## AuF3 [R-3c]
r2SCAN results
principal EFG component V_zz at the Au site: -0.87 ×10²¹ V/m²
EFG asymmetry (Au): 0.00
modulus of the gold nuclear quadrupole coupling e²Qq/h: 11.5 MHz
highest ν_NQR(Au): 5.77 MHz

## OsOCl2 [Immm]
r2SCAN+rVV10 results
principal EFG component V_zz at the Os site: -35.6 ×10²¹ V/m²
EFG asymmetry (Os): 0.20
modulus of the osmium nuclear quadrupole coupling e²Qq/h: 741 MHz
highest ν_NQR(Os): 373 MHz

## Au2ZnGa [C2/c]
r2SCAN results
principal EFG component V_zz at the Au site: -16.4 ×10²¹ V/m²
EFG asymmetry (Au): 0.30
modulus of the gold nuclear quadrupole coupling e²Qq/h: 217 MHz
highest ν_NQR(Au): 110 MHz

## AuIn8Bi2 [C2/m]
r2SCAN results
principal EFG component V_zz at the Au site: -5.36 ×10²¹ V/m²
EFG asymmetry (Au): 0.84
modulus of the gold nuclear quadrupole coupling e²Qq/h: 70.9 MHz
highest ν_NQR(Au): 39.4 MHz

## Mg4IrPt2 [R-3m]
r2SCAN results
principal EFG component V_zz at the Ir site: -2.59 ×10²¹ V/m²
EFG asymmetry (Ir): 0.00
modulus of the iridium nuclear quadrupole coupling e²Qq/h: 51.2 MHz
highest ν_NQR(Ir): 25.6 MHz
principal EFG component V_zz at the Pt site: 11.4 ×10²¹ V/m²
EFG asymmetry (Pt): 0.00

## Th3Ga2 [P4/mbm]
r2SCAN results
principal EFG component V_zz at the Ga site: -2.23 ×10²¹ V/m²
EFG asymmetry (Ga): 0.63
modulus of the gallium nuclear quadrupole coupling e²Qq/h: 9.21 MHz
highest ν_NQR(Ga): 4.90 MHz

## Y2Ru3Ir [P63/mmc]
r2SCAN results
principal EFG component V_zz at the Ir site: -15.3 ×10²¹ V/m²
EFG asymmetry (Ir): 0.00
modulus of the iridium nuclear quadrupole coupling e²Qq/h: 303 MHz
highest ν_NQR(Ir): 151 MHz

## Hg3TeO6 [Ia-3]
r2SCAN results
principal EFG component V_zz at the Hg site: -56.1 ×10²¹ V/m²
EFG asymmetry (Hg): 0.08
modulus of the mercury nuclear quadrupole coupling e²Qq/h: 525 MHz
highest ν_NQR(Hg): 263 MHz

## MnFePt2 [P4/mmm]
r2SCAN results
principal EFG component V_zz at the Pt site: 12.1 ×10²¹ V/m²
EFG asymmetry (Pt): 0.09

## HfIr2 [I4_1/amd]
r2SCAN results
principal EFG component V_zz at the Hf site: -4.53 ×10²¹ V/m²
EFG asymmetry (Hf): 0.07
modulus of the hafnium nuclear quadrupole coupling e²Qq/h: 369 MHz
highest ν_NQR(Hf): 79.0 MHz

## LaTaNbIr2 [I-4m2]
r2SCAN results
principal EFG component V_zz at the Ir site: -21.1 ×10²¹ V/m²
EFG asymmetry (Ir): 0.18
modulus of the iridium nuclear quadrupole coupling e²Qq/h: 416 MHz
highest ν_NQR(Ir): 209 MHz

## Ba2PtAuAs2 [P-6m2]
r2SCAN+rVV10 results
principal EFG component V_zz at the Au site: 42.8 ×10²¹ V/m²
EFG asymmetry (Au): 0.00